First-principles data

- CoGe2 (cobalt germanide) (No. 64), (210) face, nonmagnetic calculation: PBEsol work function Φ 4.73 eV
- joséite-A (Bi4TeS2): r2SCAN+rVV10 elastic shear modulus 20 GPa, Young's modulus of elasticity 52 GPa
- Ba-Hg-Sn compound BaHgSn2 (No. 63): r2SCAN+rVV10 density 7.65 g/cm3, decomposition energy (negative if stable) 46 meV atom⁻¹, cohesive energy 3.01 eV atom⁻¹, density of states at the Fermi energy 0.25 per eV per atom
- Zr-Re-Bi compound Zr6ReBi2 (No. 189): r2SCAN (remark: the magnetic order is undecided) magnetic moment 0.06 μB/atom
- BaSi6ON8 (No. 44): HSE06 magnetic moment 0.00 μB/atom
- Cu2MgSnTe4 (copper magnesium tin telluride) (No. 121): HSE06 magnetic moment 0.00 μB/atom
- Zr2InN (P63/mmc): r2SCAN volume per atom 17.5 Å3/atom
- Mn2CuAl3 (Cmmm): r2SCAN formation enthalpy -0.29 eV atom⁻¹
- AgSbTe (No. 62): HSE06 volume per atom 33.6 Å3/atom
- Pd-Zn compound Pd3Zn (No. 123): r2SCAN compression modulus 171 GPa
- Ag2CdGeTe4 (No. 7), temperature: 300, mass of: Te, mass: 32.1: Boltzmann equation in r2SCAN, with Te's mass set to 32.1 wave-like tunneling fraction of the lattice thermal conductivity at 300 K from the Boltzmann transport equation in r2SCAN with the mass of one element altered 9.48 %, 4-phonon to total scattering rate ratio τ_4ph⁻¹/τ_tot⁻¹ for heat-carrying modes with one element's mass rescaled (phonon BTE, r2SCAN, 300 K) 23.5 %, κ-weighted median phonon MFP at 300 K with mass substitution on one element (Boltzmann transport, r2SCAN meta-GGA) 94.6 nm, BTE-calculated LTC along the a axis at 300 K using r2SCAN with one element assigned a different mass 0.96 W/m·K, κL along b at 300 K (r2SCAN, phonon BTE, modified mass for one element) 0.86 W/m·K, r²SCAN Boltzmann transport lattice thermal conductivity κ_lat along c at 300 K with an artificial mass for one element 0.95 W/m·K
- La3Ga5O12 (lanthanum gallium oxide) (No. 230): AMSET (on r2SCAN's bands) μe in the photodiode 122.3 cm2/V·s, hole mobility in the photodiode 4.3 cm2/V·s
- ScCrC2 (Pmmn): r2SCAN formation enthalpy -0.37 eV atom⁻¹
- rhombohedral Ni3Se2 (No. 155): G0W0@r2SCAN inelastic mean free path (IMFP) of 5 eV electrons from G₀W₀ 1.5 nm, inelastic lifetime τ of 2 eV holes in the G0W0 approximation 3.0 fs, inelastic mean free path (IMFP) of 2 eV holes from G₀W₀ 0.3 nm
- Ba2CuO3 (barium copper oxide) (No. 71): r2SCAN+rVV10 calculated bandgap energy 0.92 eV
- wurtzite ZnS: PBEsol, with HSE06's band energies acoustic-phonon resistivity share ρac/ρ for electrons (nearest 5%) 0.00 %, electron transport lifetime τtr 52 fs, mobility of electrons along the most favourable axis, calculated with full matrix elements 460 cm2/V·s, thermopower magnitude at an electron density of 10¹⁸ cm⁻³ from the same model 240 μV/K, n-type density-of-states effective mass from HSE06 bands 0.20 m0, μn in the basal plane of a hexagonal, trigonal or tetragonal structure 430 cm2/V·s